First-principles data

Compound, Symmetry, Case, Functional, Remark, Result
Pt₃Ni₄Ge₄, P3m1, "neutral Pt vacancy (14-fold site), 33-atom cell, from the pure elements", DFT-LDA, doubtful: it includes the strain energy of another functional's geometry, defect formation energy 1.03 eV
Hf₂V₃Pt, R3̄m, -, PBEsol+DMFT, -, highest long-lived on-site d-electron moment in the paramagnetic (PM) phase 0.237 Bohr magnetons; maximum equal-time d-shell moment 1.918 Bohr magnetons
In₈P₇As, Pmmm, "Sn at the In position (site 1 of 4), 1 in 16", MACE-MPA-0 (machine-learned potential), -, energy of substitution -0.12 eV
Bi₂AsS₂(010) surface, C2/m, 8.1 Å film, HISS, -, ionization energy 5.35 eV
Zr₃SnN, Cmcm, "Al at the Sn position, 1 in 6", r²SCAN, -, a-axis length 3.432 Å; unit-cell edge length b 11.78 Å; c 9.019 Å; ⟨d⟩ from the doped site to its 8 NNs 2.946 Å; relative variation of the volume per atom -0.777 %
BaAuZn₂Si(100) surface, I4mm, 8.8 Å film, GGA-PBEsol, -, work function Φ 3.47 eV
FeCoNi₃, Cm, -, PBEsol+SOC, doubtful: it includes the strain energy of another functional's geometry, mixing energy relative to Fe₂Ni₃ and Co₂Ni₃ in the C2/m structure -11.26 meV atom⁻¹
BeCu₂I₄, I4̄2m, "Zn at the Cu position, 1 in 10", r²SCAN, -, calculated maximum bandgap in the neighbourhood of the Fermi energy 1.361 eV; calculated E_gap (HOMO-LUMO) 0.472 eV
TiSi₄C₅, Cm, -, GFN1-xTB (tight binding), -, calculated maximum bandgap in the neighbourhood of the Fermi energy 0.959 eV; calculated E_gap (HOMO-LUMO) 0.959 eV
lacunar spinel V4GeSe8, F-43m, "(001) surface, 5.0 Å film", LDA+SOC, doubtful, work function Φ 4.99 eV
La₂Ir₃NiP₄, P4̄m2, "neutral P vacancy (site 1 of 3), 40-atom cell, from the pure elements", HSE, doubtful: it includes the strain energy of another functional's geometry, defect formation energy 2.56 eV
CrPd8, I4/mmm, "(100) surface, 8.2 Å film", GGA-PBEsol, not the ground state, mean nearest-neighbour distance 2.663 Å; vertical distance between the film's topmost and bottommost nuclei 6.714 Å; closest atom–atom distance 2.639 Å
Mo₃Pd₂N(001) surface, P4₁32, 10.2 Å film, r²SCAN+SOC, doubtful: it includes the strain energy of another functional's geometry, surface formation energy 2.71 J/m²
Ta4C2N, R-3m, "(11-20) surface, 7.8 Å film", r²SCAN, -, N(E) within ~0.2 eV of EF 0.541 states/eV per atom
ε-dititanium nitride, P4₂/mnm, "Hf at the Ti position, 25% Hf", r²SCAN, -, a-axis length 5.041 Å; c 3.085 Å; ⟨d⟩ from the doped site to its 3 NNs 2.207 Å; relative variation of the volume per atom 6.397 %
La₂Zn₅Al₃, P4̄m2, -, HSE, -, N(E) within ~0.4 eV of EF 0.350 states/eV per atom
CaTlSbCl₆(112̄0) surface, P312, 7.0 Å film, SevenNet-l3i5 (machine-learned potential), -, surface formation energy 0.12 J/m²
TiV13Co2, Imma, middle pair, GGA-PBEsol, -, N(E) within ~0.4 eV of EF 1.345 states/eV per atom
Zr₃TiNi₄Ge₄, P4̄3m, -, r²SCAN+rVV10, -, effective mass of electrons 0.74 m₀
Y₂Ir₃Zn, R3̄m, "neutral Ir vacancy, 24-atom cell, from the pure elements", GGA-PBEsol, -, defect formation energy 2.20 eV
YCo₂In, Pmma, -, r²SCAN, doubtful, V/N 18.1 Å³/atom
TaNi6Cu5, P2/m, "neutral Ta-on-Cu antisite (next to 3 Cu, 8 Ni and 1 Ta), 24-atom cell, from the pure elements", N12, doubtful: it includes the strain energy of another functional's geometry, defect formation energy -0.40 eV
In₃GaP₂Sb₂, P3m1, "Sn at the In position (next to 3 P and 1 Sb), 8.33% Sn", SOGGA, "doubtful: the moment doesn't fit the electron count, so bands are partly filled on this k-mesh", calculated E_gap (HOMO-LUMO) 0.000 eV
Cu3Au-type Pt₃Sn(311) surface, -, 4.8 Å film, DFT-LDA, -, N(E) within ~0.2 eV of EF 0.712 states/eV per atom
Ba₆ZnHg₂In₃, Immm, -, MACE-MPA-0 (machine-learned potential), -, V/N 37.7 Å³/atom
SrHN(010) surface, Cmcm, 12.6 Å film, r²SCAN, -, calculated lowest direct band-gap energy E_dir 1.139 eV
HfZr₆In, P6̄m2, "neutral In interstitial, 24-atom cell", r²SCAN, -, maximum host-atom displacement 1.921 Å
Ag₆Al, R3̄, "neutral Ag-on-Al antisite defect, 28-atom cell", r²SCAN, -, N(E) within ~0.4 eV of EF 0.265 states/eV per atom
SrYO(001) surface, C2/m, 7.8 Å film, r²SCAN, -, surface formation energy 0.65 J/m²
trinickel phosphide(001) surface, Cmcm, 6.6 Å film, PBEsol+DMFT, -, highest long-lived on-site d-electron moment in the paramagnetic (PM) phase 0.084 Bohr magnetons; maximum equal-time d-shell moment 1.001 Bohr magnetons; m*/m_band 1.437
ScGa2CrO6, R3, -, AK13, doubtful, hole effective mass mh* harmonically averaged over directions 3.624 m₀
SrYPt₂P₂, P3̄m1, "neutral interstitial B, 24-atom cell, from the pure elements", r²SCAN, -, defect formation energy 1.89 eV